At the r2SCAN+rVV10 level, CsAlSiO4 in P63 shows an E_f of -3.06 eV/atom.
At the r2SCAN+rVV10 level, CsNiSb3 in P63/mmc shows an E_f of -0.19 eV/atom.